bare cubic TaN(100), distorted, surface Ta atom (bonded to 5 N, and to O of the adsorbate; 0.4 Å below the adsorbate-free surface's top heavy atom) beside intact adsorbed OH, coverage 0.65 per nm² | r2SCAN ΔSCF on r2SCAN+rVV10 geometries (remark: its lab check passed, but had no case like this; the thin slab distorts; the surface is metastable, as it has a lower form; the slab is probably too thin, so it may be 0.4 eV off; its calibration, in a metal, may not carry over) | Ta 4f7/2 core-level binding energy (CLBE, Fermi-level reference, aligned to one measured peak) 24.31 eV
hydroxylated monoclinic ZrO2 (-111) facet with 4.5 μ-OH groups per nm², Ta atom (bonded to 5 Cl, and to O of the surface) of intact adsorbed TaCl5, adsorbate coverage of 0.75 per nm² | PBEsol ΔSCF on r2SCAN+rVV10 geometries (remark: its lab check passed, but had no case like this; its calibration, in a metal, may not carry over; a bond of the surface opens; less sure for a transition metal in a compound) | BE(Ta 4f7/2) relative to E_vac of the surface prior to adsorption (single-line experimental calibration) 30.65 eV